DFT results

amorphous phase of In-Ga-Zn-O with 2:1:2 cation stoichiometry, O vacancy (charge +1; the missing O was bonded to 2 In, 1 Ga and 1 Zn; nearest metals Zn at 1.9 Å, In at 2.2 Å, Ga at 2.4 Å, In at 2.6 Å and Zn at 3.1 Å); HSE06 on r2SCAN geometries (remark: not checked against measurements; a learned potential made the glass; it may ionize in a larger cell; this form is never the stable one in HSE06); standard deviation σ of the entire In, Ga and H hyperfine pattern in ESR: 76.6 mT; standard deviation of the complete electron paramagnetic resonance line shape from hyperfine coupling to all indium, gallium and hydrogen nuclei but the single largest contributor: 41.3 mT; spin PR (fraction of the ~160-atom supercell): 0.073
V_O near the a-Al2O3/a-InGaZnO4 interface, 2.0 Å into the amorphous Al2O3 from interface 2, total charge +2, reaction: H in the O vacancy + H on a nearby anion → the vacancy + H2; r2SCAN (remark: one path at one site in one model; may include a change elsewhere in the stack; an end point may not be fully relaxed; not checked against measurements); reverse reaction barrier: 0.75 eV
amorphous Al2O3 with 7.2 OH per nm², Sn atom (bonded to 4 Cl, and to O of the surface) of intact adsorbed SnCl4, coverage 0.90 per nm²; r2SCAN ΔSCF on r2SCAN+rVV10 geometries (remark: its lab check passed, but had no case like this; one small patch, and a learned potential made the glass; the surface is metastable, as it has a lower form; its calibration, in a metal, may not carry over); Sn 3d5/2 XPS peak position on a binding-energy scale zeroed at the adsorbate-free surface's vacuum level and calibrated with one measured line: 492.62 eV
low-cristobalite SiO2 (101) facet terminated by single silanols at 4.9/nm², Cl atom (in Cl3HOW; bonded to W; one of 2 alike) of the adsorbed product of the step O-WCl4* + H2O → O-WCl3(OH)* + HCl (earlier: WCl5 binds at O-H and loses Cl as HCl), coverage 0.61 per nm²; r2SCAN ΔSCF on r2SCAN+rVV10 geometries (remark: its lab check passed, but had no case like this; the product may have lower forms); Cl 2p3/2 XPS peak position on a binding-energy scale zeroed at the adsorbate-free surface's vacuum level and calibrated with one measured line: 204.82 eV
6-atom Bi cluster on single-layer hexagonal BN, lowest heaped or upright form; r2SCAN+rVV10; smallest Bi-Bi separation within the cluster: 3.01 Å; closest contact with a surface N atom: 3.68 Å; Bader charge transfer from the cluster to the support (positive when the cluster loses electrons): 0.07 e; net Hirshfeld spin moment of the cluster: 0.0 μ_B; cluster–substrate binding energy excluding the relaxation of the detached cluster (positive = bound): 0.74 eV
sublimation 1/2 Y2(C5H4Me)4(OiPr)2(s) → YC15H21O(g), molecular crystal, space group P21/c, 2 formula units per primitive cell; r2SCAN+rVV10//rev-vdW-DF2 (remark: the same calculation in rev-vdW-DF2 missed its lab check on differences between like compounds); electronic energy change on sublimation (no vibrational terms): 208.0 kJ mol⁻¹; approximate solid-to-gas enthalpy change at 298 K (static energy change − 2RT): 203.0 kJ mol⁻¹
Ir_2 cluster on the clean TiC(100) surface; r2SCAN+rVV10 (remark: this method missed its lab check; reactions weren't searched for, so a lower one may exist); energy of the configuration with broken surface bonds relative to the lowest-energy intact one: 0.13 eV
β-MoSi2 (P6222), interstitial Fe; HSE06; shortest Fe–Si bond length, q = -1: 2.03 Å; shortest Fe–Si bond length, q = -2: 2.00 Å
fcc Ir(111) with one adsorbed Ta atom per cell, 102 Å² surface cell; PBEsol + Boltzmann transport (remark: the same calculation in r2SCAN missed its lab check); 1 − p, with p the Fuchs specularity parameter (0 for specular reflection): 0.732; surface-scattering contribution to the resistivity–thickness product per surface, thick-film limit: 4.30 μΩ cm nm; diffuse electron scattering cross section per defect: 20.1 Å²; rise in ρd above the clean-surface value, normalised to one defect per nm²: 1.18 μΩ cm nm
gas-phase ion-pair formation e⁻ + Ta(NMe2) → Ta⁺ + NMe2⁻ + e⁻; ωB97M-V//ωB97X-D3(BJ) (remark: not checked against measurements; an atom's spin-orbit lowering may be too small); E_th (thermochemical, 0 K): 10.65 eV
aqueous reaction HF + H9FN6Si4 (SMILES F[Si]12N[SiH]3N[SiH](N[SiH](N3)N1)N2) → H10F2N6Si4 (SMILES N[SiH]1N[SiH]2N[SiH](N1)N[Si](F)(F)N2), undissociated molecules at 1 mol/L in pure water, no explicit solvent; PBE0-D3(BJ)/SMD//B3LYP-D4 (remark: checked against only a few measurements; the continuum hydrates HF too weakly); free energy of reaction ΔG_r (T = 25 °C): -130.0 kJ mol⁻¹
gaseous AcOnBu⁺, doublet, rearranged, cation of: butyl acetate; ωB97X-D3(BJ); shortest C–H interatomic distance: 1.095 Å; shortest C-C distance: 1.484 Å; shortest C–O interatomic distance: 1.279 Å
O on N's site in a stack of monoclinic ZrO2(010) between TiN(001) electrodes with 5.5 more O per nm², 4.3 Å inside the electrode from interface 1, at a site bonded to 6 Ti, 9.2×10¹³ per cm²; PBEsol (remark: one site in one model; only its sign was checked against measurements); Δφ_bn (positive if EWF rises): -0.02 eV
interstitial H solute at the [001] Σ5 (210) symmetric tilt grain boundary in L1₂-structured Al3Sc, one solute atom per 1.12 nm²; r2SCAN (remark: not checked against measurements); ground-state-site segregation energy from an interstitial site in bulk Al3Sc (negative if energetically favourable): -0.47 eV
gaseous WCp(CO), name: carbonyl(cyclopentadienyl)tungsten; ωB97M-V without VV10//ωB97X-D3(BJ) (remark: a ground state's spin is unsure); dipole moment μ: 3.70 D
Co(cyclo[CCHCHCHCH])Cp adsorbed on Co/Si-terminated CoSi(100); rev-vdW-DF2 (remark: this method missed its lab check); energy of formation from Co(s), CH4(g) and H2(g): 9.91 eV
a-InGaZnO4 obtained at a quenching rate of 3 K ps⁻¹, O atom (bonded to 1 In, 2 Ga and 1 Zn; 2.63 Å from the defect) at interstitial H (charge -1; as a hydroxyl; nearest metals Ga at 2.4 Å, Ga at 2.4 Å, In at 2.6 Å, In at 2.7 Å and In at 2.9 Å); LAK on r2SCAN geometries (remark: such values missed their lab check; a learned potential made the glass; metals trap two of the electrons, and in HSE06 such forms are almost never as stable as charge +1); C_Q(¹⁷O): -1.08 MHz
bond scission of adsorbed Al(CH3)Cl2 that gives Al(CH3)Cl* and Cl* on nickel (111); RPBE//rev-vdW-DF2; apparent activation barrier, referenced to the gas-phase reactant: -0.50 eV
ordered Hf0.5Zr0.5O2 (Pc, No. 7), magnesium atom occupying a hafnium lattice site, net spin 1 μB at charge +1 and 0 μB at charge 0, in a metastable form at charge 0; HSE06 (remark: the same atoms are lower as another defect; the host also self-traps holes; from an extrapolated curve; such barriers missed their lab check, and real ones can be far lower); classical hole trapping barrier from configuration-coordinate potential energy curves, defect charge 0 before capture: 0.05 eV; nonradiative hole capture barrier in the Marcus approximation, charge state 0 before capture: 0.06 eV
surface Si vacancy on Hf/Si-terminated Hf2Si(101) (CuAl2 structure), ideal cut, lowest-energy termination; r2SCAN (remark: not checked against measurements; uses lower magnetic states in which it wasn't relaxed; this ideal face wouldn't be stable in equilibrium); effective formation energy (stoichiometric bulk reference, 300 °C): 1.58 eV
Si at the coincidence interface of Mo(110) with β-Si3N4(0001), one solute atom per 1.05 nm², matched at 15:2 surface cells, rotated by 19.5°, Si3N4 strained by 3.6% and 1.5%; r2SCAN (remark: not checked against measurements; an idealized interface, with no sites tried inside the Si3N4; the fracture surfaces are metastable; includes a transfer of charge that parted faces wouldn't have); free-surface segregation energy of a substitutional solute in bulk molybdenum, segregated to the Si3N4 fracture surface (negative if bound): -0.50 eV
*CH2C → *CH2 + *C on C49-TiSi2(021) (Si-terminated, cell axes a < c < b); harmonic transition-state theory on r2SCAN+rVV10//rev-vdW-DF2 (remark: the same calculation in rev-vdW-DF2 missed its lab check on barriers); log10 of the forward rate constant in s⁻¹ at 200 °C: 2.3; log10 of the forward rate constant in s⁻¹ at 300 °C: 4.1; log10 of the forward rate constant in s⁻¹ at 400 °C: 5.4; log10 of the backward rate constant in site⁻¹ s⁻¹ at 300 °C and unit coverages: 0.0
β-silicon nitride (P63/m, No. 176), chromium atom occupying a silicon lattice site, neutral, 2 unpaired electrons; PBEsol (partly with r2SCAN force constants) + T-matrix (remark: not checked against measurements; leaves out scattering by the defect's spin or reorientation; this method makes the pure crystal's conductivity far too high); resonant frequency of phonon–defect scattering: 5.0 THz
the reaction cyclo[C(C(CH)(CH3))CHCHC(CH2)CHCH]* + O* → cyclo[C(C(C)(CH3))CHCHC(CH2)CHCH]* + OH* on Ru(10-11); optB88-vdW//rev-vdW-DF2 (remark: the same calculation in rev-vdW-DF2 missed its lab check); E_act vs. separately adsorbed reactants: 1.48 eV
SiClN(C(CH3)(NCH3))(CH3) on a δ-Ni2Si(100) surface with an outermost Ni layer (Miller indices for b < a < c); rev-vdW-DF2; internal Si-Cl bond length of the adsorbate: 2.13 Å
ZnO:Se (wurtzite, 8.33% of anion sites substituted), stress-free, Zn48O44Se4 cell; r2SCAN+rVV10 (remark: not checked against measurements); unit-cell parameter a: 3.282 Å; unit-cell edge c: 5.298 Å
helium–osmium neutral-atom pair in isolation, lowest electronic state found, head-on collision, by centre-of-mass energy; scalar-relativistic ωB97M-V (remark: not checked against measurements); r_min at 300 eV: 0.4739 Å; r_min at 1000 eV: 0.3002 Å; r_min at 3000 eV: 0.1842 Å
intermetallic YNi2Al3 (P6/mmm, No. 191), r2SCAN structure; HSE06; (ρ₀λ)_a, constant mean free path: 20.6 ×10⁻¹⁶ Ω m²; (ρ₀λ)_c, constant mean free path: 15.6 ×10⁻¹⁶ Ω m²; resistivity scaling figure of merit ρλ (constant-λ approximation, from orientation-averaged σ): 18.6 ×10⁻¹⁶ Ω m²
process ZrF3(g) + e⁻ → ZrF2(g) + F⁺(g) + 2e⁻; B2GP-PLYP-D3(BJ)//ωB97X-D3(BJ) (remark: not checked against measurements; a ground state's spin is unsure); E_th (thermochemical, 0 K): 24.30 eV
amorphous HfO2 with 6.7 F per nm², aniline adsorbed, 1.19 nm² cell; transition-state theory on ωB97M-V//r2SCAN+rVV10 (remark: not checked against measurements; includes a rearrangement of the surface; one patch of a glass that a learned potential made; the slab has a lower form); Arrhenius activation energy of molecular desorption at 250 °C: 1.42 eV; 150 °C rate constant for desorption as the intact molecule, as log10(k/s⁻¹): 0.6; 250 °C rate constant for desorption as the intact molecule, as log10(k/s⁻¹): 3.8; 350 °C rate constant for desorption as the intact molecule, as log10(k/s⁻¹): 6.0; 450 °C rate constant for desorption as the intact molecule, as log10(k/s⁻¹): 7.6
gaseous TaCl3Br, name: bromotrichlorotantalum; B2GP-PLYP-D3(BJ)//ωB97X-D3(BJ) (remark: not checked against measurements; a ground state's spin is unsure); EA (adiabatic): 1.81 eV; anion vertical detachment energy: 2.19 eV
diamond cubic silicon (Fd-3m, No. 227), hydrogen–tin defect pair (H_i–Sn_Si), charge 0, spin 1/2, about C3v symmetry, nucleus: Si with 4 Si at 2.34 to 2.36 Å and 1 H at 2.69 Å, 3.84 Å from the atom with the most spin, mean of 3 alike; DD-PBE0 on HSE06 geometries (remark: this charge is never the stable one; sensitive to the k-mesh; rough, as it's sensitive to the k-mesh; the isotropic part lacks core polarization); isotropic ²⁹Si hyperfine parameter A_iso: -29.2 MHz; ²⁹Si anisotropic hyperfine parameter b (with A∥ = a + 2b): -4.15 MHz